- cubic Y$_2$O$_3$, point defect $\mathrm{Au_{i}}$: r²SCAN Bader charge of the Au atom (defect charge +4) 1.09 e, Bader charge of the Au atom (defect charge +3) 0.92 e, Bader charge of the Au atom (defect charge +1) 0.25 e